Q: What does GGA-PBEsol give for MgTe2Zn (P-4m2) (+2.4% strain applied along the [001] axis)?
A: The volume per atom is 31 Å3/atom.